Calculated properties

According to PBE, a v_S× center (next to 2 Nb and 1 W) in a sheet of WNbS₄ (36-atom simulation cell) (remark: doubtful) has a work function of 5.74 eV.
According to PBEsol, a (0001) surface slab of AuMg₃ (approximately 13 Å thick) has a work function of 3.35 eV.
According to r2SCAN, a (111) slab of actinium dihydride [Fm3̄m] (6.7 Å slab) has a work function of 2.03 eV.
According to PBEsol, a (010) slab of WNbSi₄ [P2₁/m] (6.9 Å slab) has a work function of 4.18 eV.